Computed values

Q: What does r²SCAN give for 1T-TiSe2?
A: The width of the hyperbolic energy window is 0.09 eV, the chroma √(a*² + b*²) is 17, the L* value is 66, the colour coordinate a* is 15, the CIELAB yellow-blue coordinate b* is 8 and the smallest principal value of ħω_p is 0.85 eV.

Q: What does r²SCAN give for Hf5Sn4 (P63/mcm)?
A: The width of the hyperbolic energy window is 0.00 eV, the chroma √(a*² + b*²) is 5, the L* value is 76, the colour coordinate a* is 1, the CIELAB yellow-blue coordinate b* is 4 and the smallest principal value of ħω_p is 2.54 eV.

Q: What does r2SCAN+rVV10 give for In2Sn5Bi2 (C2/m, monoclinic)?
A: The width of the hyperbolic energy window is 0.00 eV, the chroma √(a*² + b*²) is 1, the L* value is 91.8, the colour coordinate a* is 0.00, the CIELAB yellow-blue coordinate b* is -1 and the smallest principal value of ħω_p is 5.39 eV.

Task: estimate the r²SCAN result for Zr2Zn (I4/mmm, tetragonal).
Answer: width of the hyperbolic energy window 0.00 eV, chroma √(a*² + b*²) 1, L* value 79, colour coordinate a* 1, CIELAB yellow-blue coordinate b* 0.0 and smallest principal value of ħω_p 3.63 eV

Task: estimate the r2SCAN+rVV10 result for La3GaO (Pm-3m, cubic).
Answer: width of the hyperbolic energy window 0.00 eV, chroma √(a*² + b*²) 4, L* value 82.4, colour coordinate a* 4, CIELAB yellow-blue coordinate b* 0.0 and smallest principal value of ħω_p 4.02 eV

Q: What does r²SCAN give for MnNiAs (Pnma)?
A: The width of the hyperbolic energy window is 0.00 eV, the chroma √(a*² + b*²) is 3, the L* value is 75, the colour coordinate a* is -2, the CIELAB yellow-blue coordinate b* is 2 and the smallest principal value of ħω_p is 2.42 eV.

Task: estimate the r²SCAN result for Sb4PTe7 (P-3m1, trigonal).
Answer: width of the hyperbolic energy window 0.00 eV, chroma √(a*² + b*²) 2, L* value 92, colour coordinate a* -1, CIELAB yellow-blue coordinate b* -1 and smallest principal value of ħω_p 1.69 eV

Task: estimate the r²SCAN result for CaMgSn (Pnma, orthorhombic).
Answer: width of the hyperbolic energy window 0.00 eV, chroma √(a*² + b*²) 5, L* value 81, colour coordinate a* -5, CIELAB yellow-blue coordinate b* 0.0 and fraction of incident solar radiation absorbed by a flat surface 48 %

Task: estimate the r²SCAN result for Ti2SnC MAX phase (P63/mmc).
Answer: width of the hyperbolic energy window 0.00 eV, chroma √(a*² + b*²) 2, L* value 74.6, colour coordinate a* -2, CIELAB yellow-blue coordinate b* 0.0 and smallest principal value of ħω_p 3.27 eV

Task: estimate the r2SCAN+rVV10 result for Zr2ZnAl3 (R-3m).
Answer: width of the hyperbolic energy window 0.00 eV, chroma √(a*² + b*²) 2, L* value 79, colour coordinate a* 1, CIELAB yellow-blue coordinate b* 2 and smallest principal value of ħω_p 2.72 eV

Q: What does r²SCAN give for parkerite (Ni3Bi2S2)?
A: The width of the hyperbolic energy window is 0.00 eV, the chroma √(a*² + b*²) is 1, the L* value is 76.5, the colour coordinate a* is 1, the CIELAB yellow-blue coordinate b* is 0.0 and the smallest principal value of ħω_p is 3.25 eV.

Task: estimate the r²SCAN result for Rh3Bi2S2 (C2/m).
Answer: width of the hyperbolic energy window 0.00 eV, chroma √(a*² + b*²) 3, L* value 76.7, colour coordinate a* 0.00, CIELAB yellow-blue coordinate b* 3 and smallest principal value of ħω_p 1.86 eV

Q: What does r²SCAN give for Ti3SiC2 MAX phase?
A: The width of the hyperbolic energy window is 0.00 eV, the chroma √(a*² + b*²) is 2, the L* value is 77, the colour coordinate a* is 0.00, the CIELAB yellow-blue coordinate b* is 2 and the smallest principal value of ħω_p is 4.02 eV.

Q: What does r²SCAN give for ScZr3 (P6_3/mmc, hexagonal)?
A: The width of the hyperbolic energy window is 0.00 eV, the chroma √(a*² + b*²) is 3, the L* value is 83, the colour coordinate a* is -2, the CIELAB yellow-blue coordinate b* is 2 and the smallest principal value of ħω_p is 3.10 eV.

Q: What does r²SCAN give for TiPtZn2 (F-43m, cubic)?
A: The width of the hyperbolic energy window is 0.00 eV, the chroma √(a*² + b*²) is 8, the L* value is 76, the colour coordinate a* is 3, the CIELAB yellow-blue coordinate b* is 7 and the smallest principal value of ħω_p is 2.24 eV.

Q: What does r²SCAN give for WFe (Pm-3m, cubic)?
A: The width of the hyperbolic energy window is 0.00 eV, the chroma √(a*² + b*²) is 6, the L* value is 75, the colour coordinate a* is 5, the CIELAB yellow-blue coordinate b* is -3 and the smallest principal value of ħω_p is 4.54 eV.

Q: What does r²SCAN give for Tb2Fe3Al (R-3m, rhombohedral)?
A: The width of the hyperbolic energy window is 0.00 eV, the chroma √(a*² + b*²) is 1, the L* value is 80, the colour coordinate a* is -1, the CIELAB yellow-blue coordinate b* is 0.0 and the smallest principal value of ħω_p is 1.77 eV.

Q: What does r²SCAN give for MnFe2Ge3 (Cmmm, orthorhombic)?
A: The width of the hyperbolic energy window is 0.00 eV, the chroma √(a*² + b*²) is 4, the L* value is 77.2, the colour coordinate a* is -1, the CIELAB yellow-blue coordinate b* is 3 and the smallest principal value of ħω_p is 2.65 eV.

Task: estimate the r²SCAN result for Sc7Sn3N2 (I4/mmm, tetragonal).
Answer: width of the hyperbolic energy window 0.00 eV, chroma √(a*² + b*²) 4, L* value 72.2, colour coordinate a* 1, CIELAB yellow-blue coordinate b* 4 and smallest principal value of ħω_p 1.47 eV

Task: estimate the r²SCAN result for NiAuGe2 (P-3m1, trigonal).
Answer: width of the hyperbolic energy window 0.00 eV, chroma √(a*² + b*²) 9, L* value 83, colour coordinate a* 1, CIELAB yellow-blue coordinate b* 9 and smallest principal value of ħω_p 4.74 eV

Task: estimate the r²SCAN result for Sm3Ge2Si2 (Immm, orthorhombic).
Answer: width of the hyperbolic energy window 0.00 eV, chroma √(a*² + b*²) 8, L* value 75, colour coordinate a* 5, CIELAB yellow-blue coordinate b* 6 and smallest principal value of ħω_p 2.22 eV

Q: What does r²SCAN give for HfMoTc2 (Fm-3m)?
A: The width of the hyperbolic energy window is 0.00 eV, the chroma √(a*² + b*²) is 1, the L* value is 84.9, the colour coordinate a* is 1, the CIELAB yellow-blue coordinate b* is 1 and the smallest principal value of ħω_p is 3.86 eV.

Q: What does r²SCAN give for Sc4As3S (Cmmm)?
A: The width of the hyperbolic energy window is 0.00 eV, the chroma √(a*² + b*²) is 3, the L* value is 67, the colour coordinate a* is -2, the CIELAB yellow-blue coordinate b* is -1 and the smallest principal value of ħω_p is 3.92 eV.

Q: What does r²SCAN give for NiSbO4 (I4_1md, tetragonal)?
A: The width of the hyperbolic energy window is 0.00 eV, the chroma √(a*² + b*²) is 9, the L* value is 42, the colour coordinate a* is -3, the CIELAB yellow-blue coordinate b* is -8 and the fraction of incident solar radiation absorbed by a flat surface is 70 %.